crystal & symmetry & system & method & remark & result \\
\hline
HfZrO4 & Pc & Cu migration by the interstitial mechanism, an ordered alloy, path: the lowest for long-range travel along one line, charge +2 & hybrid DFT (HSE06) & a rival form or path lies close; the supercell may bias an open shell's anisotropy; not checked against measurements & slope of the migration barrier with tensile biaxial strain in the (001) plane -36 meV/%; slope of the migration barrier with tensile strain under uniaxial stress along [100] -18 meV/% \\
alpha-Al2O3 & R-3c & Ag migration by the interstitial mechanism, path: the lowest for long-range travel, charge +2 & DFT (r2SCAN) & a rival form or path lies close; the supercell may bias an open shell's anisotropy; not checked against measurements & slope of the migration barrier with tensile biaxial strain in the (001) plane 5 meV/%; slope of the migration barrier with tensile strain under uniaxial stress along [100] (minimum over orientations) -30 meV/%; slope of the migration barrier with tensile strain under uniaxial stress along [100] (maximum over orientations) 64 meV/% \\